DFT results

r²SCAN run on BaBeGeO4 (Cm) finished: volume = 14.4 Å³/atom